Simulation summary

crystal & symmetry & functional & remark & heat of formation [eV per atom] & expt. \\
\hline
SrGe$_4$O$_9$ & #5 & HSE06 & - & -1.96 & - \\
TlLaNa$_2$I$_6$ & #146 & r2SCAN+D4 & - & -1.63 & - \\
Zr$_4$Ti & #166 & PET-OMat-S (machine-learned potential) & - & 0.12 & - \\
Zr2IrCo3 & R-3m & LDA & doubtful: it includes the strain energy of another functional's geometry & -0.53 & - \\
hexagonal BaBr$_2$ & #189 & r2SCAN+D3(BJ)-ATM & - & -2.75 & BaBr2 (Pnma): formation enthalpy = -755 kJ/mol (298 K) \\
Sn$_2$CaO$_5$ & #63 & LDA & doubtful: it includes the strain energy of another functional's geometry & -2.17 & - \\
IrSr$_2$O$_3$ & #71 & r2SCAN & - & -2.20 & - \\
Bi2Sn3Sb6 & R3m & HSE06 & - & 0.03 & - \\
Zn$_2$Rb$_2$PAs & #187 & vdW-DF3-opt1 & - & -0.46 & - \\
GaPO$_2$Se$_2$ & #1 & r2SCAN+D3(BJ)-ATM & doubtful: it includes the strain energy of another functional's geometry & -1.22 & - \\
TaIrSi & F-43m & r2SCAN & - & -0.84 & - \\
Ru$_4$Sr$_2$Ge$_2$AsP & #38 & GAM & - & -0.40 & - \\
GeSc$_2$STe$_3$ & #160 & LDA & doubtful: it includes the strain energy of another functional's geometry & -1.05 & - \\
ZnAg$_3$La & #8 & PBEsol & - & -0.21 & - \\
Al$_2$FeY & #63 & HSE06 & - & -0.35 & - \\
Ti3VAl2C2 & P3m1 & r2SCAN+D3(BJ)-ATM+SOC & - & -0.77 & - \\
AlSc$_3$O & #194 & MS-PBEl & - & -1.38 & - \\
Zn$_2$Ge & #225 & r2SCAN & - & 0.08 & - \\
NbTaC & #69 & HSE06 & - & -0.23 & - \\
Ti3PbB & Pm-3m & optB88-vdW & - & -0.35 & - \\
RbSnAs & P3m1 & r2SCAN & - & -0.47 & - \\
Fe$_2$BaC$_2$ & #139 & r2SCAN & - & 0.06 & - \\
Ga$_2$Pt$_4$HfY & #187 & r2SCAN & - & -1.10 & - \\
In$_2$As & #194 & RPA@r2SCAN & - & 0.02 & - \\